First-principles data

Task: estimate the r²SCAN result for orthorhombic CCaFe2Si (Cmcm).
Answer: B0 115 GPa

Q: What does r²SCAN give for hexagonal Pt2SrZn3 (P6/mmm)?
A: The B0 is 106 GPa.

Task: estimate the r²SCAN result for tetragonal BaCo2GeP (I4mm).
Answer: B0 86 GPa

Q: What does r2SCAN+rVV10 give for orthorhombic Br3InMg (Pnma)?
A: The B0 is 21 GPa.

Q: What does r²SCAN give for tetragonal KSn (I41/acd)?
A: The B0 is 14 GPa.

Q: What does r²SCAN give for tetragonal In4Pd (P4/mmm)?
A: The B0 is 59 GPa.

Q: What does r²SCAN give for tetragonal Ge3Ni4PY2 (P4mm)?
A: The B0 is 135 GPa.

Task: estimate the r2SCAN+U result for orthorhombic FeO6Sm3 (Cmc21).
Answer: B0 143 GPa

Task: estimate the r2SCAN+rVV10 result for rhombohedral As2Ba3S8 (R-3m).
Answer: B0 43 GPa

Task: estimate the r²SCAN result for monoclinic AgAl4Zn (C2/m).
Answer: B0 95 GPa

Task: estimate the r²SCAN result for ZrTiZnN (Cmcm).
Answer: B0 162 GPa

Task: estimate the r²SCAN result for rhombohedral Mn2NiPtSb2 (R3m).
Answer: B0 114 GPa

Task: estimate the r²SCAN result for MnCo3Al2 (P-3m1).
Answer: B0 189 GPa

Q: What does r²SCAN give for cubic Co6Sc12Si (Im-3)?
A: The B0 is 81 GPa.

Q: What does r²SCAN give for Sc2MnSi2 (C2/m)?
A: The B0 is 101 GPa.

Q: What does r²SCAN give for tetragonal ordered Ni3Sb0.5As0.5 (P4/mmm)?
A: The B0 is 176 GPa.